Simulation summary

Compound  Symmetry  Method  Colour CIELAB (L*)  Colour CIELAB (a*)  Colour CIELAB (b*)  Colour CIELAB (C*)
LaRhBr  #166  r2SCAN+rVV10  78  2  7  7
Sc₃MoB₇  #63  r2SCAN meta-GGA  73  0.00  2  2
LaMgB  Cmcm  r2SCAN meta-GGA  82  -1  6  6
V3Mo2Fe  P4/mmm  r2SCAN meta-GGA  82  0.00  3  3
Bi₂InO₆  #150  r2SCAN meta-GGA  48  11  -4  12
Ag3Ga8  Pm-3m  r2SCAN meta-GGA  92  1  1  2
NbW₅Mo₄  #123  r2SCAN meta-GGA  80  1  2  2
SrBi₂Cu₂O₄Te₂  #139  r2SCAN+rVV10  42  -3  -18  18
Mg₂NiPd  #225  r2SCAN meta-GGA  83  -1  7  7
Fe₄Pt₅  #139  r2SCAN meta-GGA  84  1  1  2
Sr₂In₃Sn  #8  r2SCAN meta-GGA  82  -4  0.00  4
SrGdFe₄C₄  #123  r2SCAN meta-GGA  75  -4  4  6